DFT results

SnMgO2, two-dimensional crystal, -1% equibiaxial in-plane strain by GLLB-SC => calculated E_g^dir 4.132 eV
monoclinic In4Ga2P5As in Pm by HSE06@PBE => calculated E_g^dir 1.001 eV
cubic Rb2TlScBr6 in Fm-3m, P = 8 GPa by PBE+rVV10L => calculated E_g^dir 1.733 eV
zinc-blende CuCl in F-43m by r²SCAN => calculated E_g^dir 0.970 eV [measured: band gap 3.4 eV (direct)]
orthorhombic LaPb2NbO6 in Amm2, ε_biax = +1.5% in the (001) plane by HSE06@PBE => calculated E_g^dir 4.369 eV
orthorhombic Pb3SnS2Se2 in Pmmm by HSEsol => calculated E_g^dir 0.243 eV
tetragonal ReNCl4 in I4 by HSE06@PBE => calculated E_g^dir 2.269 eV
orthorhombic GeHfO4 in Cmmm by GW (G₀W₀@PBEsol) => calculated E_g^dir 3.195 eV